DFT results

We ran MACE-MPA-0 (machine-learned potential) on C₂TaW (Pmm2) and found that its formation energy is -0.22 eV/atom.